First-principles data

According to PET-MAD-S 1.6 (machine-learned potential), Pd4Cu3Pb (I4/mmm) has a lowest optical phonon at the zone centre (negative if imaginary) of 89.00 cm⁻¹.
At the DFT-PBEsol level, TaNi₂B₄ (Immm, No. 71) (remark: without LO-TO splitting) shows a top optical phonon of 844 cm-1.